DFT results

Formula, Symmetry, System, Theory, Result
Ta-Co-Ir compound TaCoIr, "C2/m, monoclinic", -, r²SCAN, Ta-site field-gradient asymmetry parameter 0.10; principal component of the electric field gradient at the iridium site -7.82 ×10²¹ V/m²; Ir-site field-gradient asymmetry parameter 0.48
barium rhodium gold antimonide (Ba8RhAu2Sb), "P2/m, monoclinic", -, r²SCAN, Rh-site field-gradient asymmetry parameter 0.03; principal component of the electric field gradient at the gold site 7.11 ×10²¹ V/m²; Au-site field-gradient asymmetry parameter 0.88; Au quadrupolar coupling constant CQ (absolute value) 94.0 MHz; highest Au NQR frequency 52.8 MHz
Ta-Nb-Ru-Pt compound Ta2NbRuPt2, "Pmma, orthorhombic", -, r²SCAN, Ta-site field-gradient asymmetry parameter 0.35
La-Au-Al compound La2Au4Al3, "Cmce, orthorhombic", -, r²SCAN, La-site field-gradient asymmetry parameter 0.78
BaSr3Ag, Pm-3m, -, r²SCAN, Sr-site field-gradient asymmetry parameter 0.00
Ba-Pt-Ag-Zn compound Ba2Pt4AgZn3, "P-4m2, tetragonal", -, r²SCAN, Ba-site field-gradient asymmetry parameter 0.57; principal component of the electric field gradient at the silver site 0.28 ×10²¹ V/m²
silver cobalt iridium oxide (AgCoIrO6), "P-31c, trigonal", -, r2SCAN+U, Ag-site field-gradient asymmetry parameter 0.22; principal component of the electric field gradient at the cobalt site 0.71 ×10²¹ V/m²; Co-site field-gradient asymmetry parameter 0.60
Cr-Ni-Au compound CrNi6Au, "P4/mmm, tetragonal", Au-197 Mossbauer data, r²SCAN, Au-site field-gradient asymmetry parameter 0.00
Ba-Rh-Au-In compound Ba2RhAu3In4, "P-4m2, tetragonal", -, r²SCAN, Ba-site field-gradient asymmetry parameter 0.00
AgOsOCl4, "P-1, triclinic", -, r2SCAN+rVV10, Ag-site field-gradient asymmetry parameter 0.25
thorium tin nitride (Th3SnN3), "C2/m, monoclinic", -, r²SCAN, Sn-site field-gradient asymmetry parameter 0.23
Ca2MgZnN, P4/mmm, -, r²SCAN, N-site field-gradient asymmetry parameter 0.16